MN12-SX predicts that ordered In₀.₂₅Ga₀.₇₅P₀.₅Sb₀.₅ in P4̄m2 has a calculated maximum gap around the Fermi energy of 0.592 eV and a calculated E_gap (HOMO-LUMO) of 0.592 eV. DD-RSH-CAM predicts that Rb₂ScInCl₆ in R3̄ has a calculated maximum gap around the Fermi energy of 5.675 eV and a calculated E_gap (HOMO-LUMO) of 5.675 eV.